Compound; Case; Theory; Remark; Computed mean energy of the S p level in the gap (above the valence band edge) [eV]; Computed bottom of the S p level in the gap (above the valence band edge) [eV]; Computed top of the S p level in the gap (above the valence band edge) [eV]; in-gap S p-level filling [%]; Share on S of the S p level in the gap [%]
β-Ga2O3 (C2/m) with S on 2.78% of the O sites (1.6×10²¹ cm⁻³); periodic array of neutral dopants, site beside 3 Ga (1 of them tetrahedral), at the undoped r2SCAN lattice, no spin-orbit coupling; TASK on r²SCAN geometries; "not checked against measurements; the valence band edge is ill-defined"; 0.39; 0.21; 0.52; 100; 32